Simulation summary

[transition-state theory on ωB97M(2)//PBE0-D3(BJ)] gas-phase reaction Mo(Me-amd)3 + NH3 → Mo(NH2)(Me-amd)2 + HMe-amd, Me-amd: N,N'-dimethylacetamidinato (remark: not checked against measurements; the saddle lies below the separated products; a ground state's spin is unsure; the reactants first form a complex; the barrier from the reactants' complex may be much higher): log10 of the pseudo-first-order rate constant in s⁻¹ at 100 Pa of co-reactant and 200 °C = -2.4, log10 of the pseudo-first-order rate constant in s⁻¹ at 100 Pa of co-reactant and 300 °C = -0.3, log10 of the pseudo-first-order rate constant in s⁻¹ at 100 Pa of co-reactant and 400 °C = 1.2
[transition-state theory on PBE0-D3(BJ)] the gas-phase reaction Rh(iPr-amd)3 + NH3 → Rh(NH2)(iPr-amd)2 + HiPr-amd, iPr-amd: N,N'-diisopropylacetamidinato (remark: not checked against measurements; the saddle lies below the separated products; the barrier from the reactants' complex may be much higher): log10 of the pseudo-first-order rate constant in s⁻¹ at 100 Pa of co-reactant and 200 °C = -2.4, log10 of the pseudo-first-order rate constant in s⁻¹ at 100 Pa of co-reactant and 300 °C = 0.1, log10 of the pseudo-first-order rate constant in s⁻¹ at 100 Pa of co-reactant and 400 °C = 1.3
[transition-state theory on CCSD(T)//ωB97M-V] gas-phase reaction SrCp2 + NH3 → SrCp(NH2) + CpH (remark: not checked against measurements; the saddle lies below the separated products; the barrier from the reactants' complex may be much higher): log10 of the pseudo-first-order rate constant in s⁻¹ at 100 Pa of co-reactant and 200 °C = -7.9, log10 of the pseudo-first-order rate constant in s⁻¹ at 100 Pa of co-reactant and 300 °C = -5.4
[transition-state theory on CCSD(T)//PBE0-D3(BJ)] gas-phase reaction IrBr3 + NH3 → IrBr2(NH2) + HBr (remark: not checked against measurements; a ground state's spin is unsure; the program warned about an electronic state; the products need a change of spin; the barrier from the reactants' complex may be much higher): log10 of the pseudo-first-order rate constant in s⁻¹ at 100 Pa of co-reactant and 200 °C = -0.6, log10 of the pseudo-first-order rate constant in s⁻¹ at 100 Pa of co-reactant and 300 °C = 0.1, log10 of the pseudo-first-order rate constant in s⁻¹ at 100 Pa of co-reactant and 400 °C = 0.5